orthorhombic Rb4FrH5 (space group Immm, No. 71); DFT (PBEsol) (remark: without LO-TO splitting); highest zone-center phonon: 719 cm-1
tetragonal ordered Ga0.2Al0.8N (space group I4/m, No. 87); DFT (PBEsol) (remark: without LO-TO splitting); highest zone-center phonon: 686 cm-1
tetragonal Sn2PbSSe2 (space group I4/mmm, No. 139); PET-OMat-S (machine-learned potential) (remark: without LO-TO splitting); highest zone-center phonon: 130 cm-1
cubic Ga2Mg6N (space group Fm-3m, No. 225); PET-OMAD-S (machine-learned potential) (remark: without LO-TO splitting); highest zone-center phonon: 485 cm-1
tetragonal Al4Cu3Mn (space group P4/mmm, No. 123); SevenNet-l3i5 (machine-learned potential) (remark: without LO-TO splitting); highest zone-center phonon: 295 cm-1
GaAl2As2Sb (space group Imm2); PET-OMat-S (machine-learned potential) (remark: without LO-TO splitting); highest zone-center phonon: 338 cm-1
monoclinic Ni2Pt5Co2Fe (space group P2/m, No. 10); DFT (PBEsol) (remark: without LO-TO splitting); highest zone-center phonon: 257 cm-1
CsRbAuP (space group Ama2); DFT (PBEsol) (remark: without LO-TO splitting); highest zone-center phonon: 305 cm-1
TiIr3 (space group P63/mmc); PET-MAD-S 1.6 (machine-learned potential) (remark: without LO-TO splitting); highest zone-center phonon: 231 cm-1
hexagonal Hg3Eu (space group P6_3/mmc, No. 194); PET-OMat-S (machine-learned potential) (remark: not the ground state; without LO-TO splitting); highest zone-center phonon: 95 cm-1
tetragonal Ir5Fe4V4 (space group I4/m, No. 87); SevenNet-l3i5 (machine-learned potential) (remark: without LO-TO splitting); highest zone-center phonon: 285 cm-1
tetragonal CrV3 (space group P4/mmm, No. 123); PET-OMat-S (machine-learned potential) (remark: without LO-TO splitting); highest zone-center phonon: 296 cm-1